formula, symmetry, case, theory, remark, ²⁹Si a_iso [MHz], anisotropic ²⁹Si hyperfine constant b (A∥ = a + 2b) [MHz]
3C-silicon carbide, F4̄3m, "Zn-on-Si substitution, 3C polytype, charge 0, spin 1, about C3v symmetry, nucleus: Si with 4 C at 1.87 to 1.90 Å, 1.87 Å from the atom with the most spin, mean of 6 alike", r²SCAN on HSE06 geometries, the isotropic part lacks core polarization, 8.90, -0.72
Si (silicon), -, "substitutional S dopant, charge +1, spin 1/2, about Td symmetry, nucleus: Si with 4 Si at 2.35 to 2.36 Å, 3.86 Å from the atom with the most spin, mean of 12 alike", HSE06 hybrid DFT, the isotropic part lacks core polarization, -3.76, -0.43